DFT results

Crystal, Space group, Theory, Remark, Result
tetragonal MnIrAl₂, I4/mmm, r2SCAN meta-GGA, -, mean interband ε2 from 800 to 2500 nm 23
Ca3Pt4As4, Pmmm, r2SCAN meta-GGA, -, width of hyperbolic range 0.00 eV; mean interband ε2 from 800 to 2500 nm 25
Ba2Mg17, R-3m, r2SCAN meta-GGA, -, colour CIELAB (L*) 91; colour CIELAB (a*) 0.00; colour CIELAB (b*) 0.00; colour CIELAB (C*) 0.00
tetragonal MnNiCu₂, P4/mmm, r2SCAN meta-GGA, -, interband ε2 (3 eV) 11; interband ε2 (5 eV) 7.2
rhombohedral Sr₂Pt₆SiP, R3̄m, r2SCAN meta-GGA, -, states at the Fermi level 0.35 per eV per atom
triclinic Li₇Mn₅O₁₂, P1̄, r2SCAN+U, -, electron mass (at 23° from a) 13 m_e; electron mass (at 20° from [1−11]) 25 m_e
La2Zn3Ge6, Cmcm, r2SCAN meta-GGA, "metallic, and in good metals electrons carry most of the heat", bulk over shear modulus 1.52; longitudinal sound speed 4.66 km/s; transverse sound speed 2.76 km/s; mean sound speed 3.05 km/s; Debye temperature 333 K; minimum lattice thermal conductivity 0.76 W/(m K)
rhombohedral Ca₃Cu₂In₇, R3̄m, r2SCAN meta-GGA, -, permittivity at 633 nm (ε1) -11; permittivity at 633 nm (ε2) 20
orthorhombic Ni₅Pt, Cmmm, r2SCAN meta-GGA, -, absorption of a small sphere in water (400 to 700 nm) 13 μm²/μm³; absorption of a small sphere in water (700 to 1350 nm) 3.3 μm²/μm³
triclinic C₁₀H₁₆O₄S₂, P1̄, r2SCAN+rVV10, -, shear modulus 6.9 GPa; Young's modulus 18.1 GPa; Poisson ratio 0.31; density 1.55 g/cm³; hydrostatic bulk modulus 15.2 GPa; universal anisotropy index 2.2
trigonal Sr₃Al₃Ge₂SbO₁₄, P321, GW (G₀W₀@r2SCAN), -, calculated least direct gap 6.64 eV; quasiparticle weight at valence top 0.79; quasiparticle weight at conduction bottom 0.85; calculated band gap with spin-orbit coupling 6.58 eV; calculated least direct gap with spin-orbit coupling 6.64 eV
orthorhombic CsPaUO₆, Imma, HSE06 hybrid DFT, -, calculated least direct gap 3.89 eV; calculated band gap with spin-orbit coupling 3.47 eV; calculated least direct gap with spin-orbit coupling 3.47 eV